With r2SCAN ΔSCF on r2SCAN+rVV10 geometries, we obtain for a surface N atom (bonded to 2 H, and to O of the adsorbate; 1.1 Å above the adsorbate-free surface's top heavy atom) beside reacted O3 (split into O2 (on Si) and H2NO (with NH2 from the slab, with no bond to the surface)) on NH2- and NH-covered beta-phase Si3N4(0001) (6.0 and 6.0 per nm², respectively) (coverage 0.67 per nm²) (remark: its lab check passed, but had no case like this; other products may be lower; less sure, as electrons probably drifted into a level that the hole pulls down) a N 1s binding energy (referenced to the vacuum level of the adsorbate-free surface, calibrated to one measured line) of 405.20 eV, a N 1s relative binding energy (substrate line set to zero) of 4.78 eV and a N 1s core-level shift from the substrate line (final-state part only) of 0.62 eV.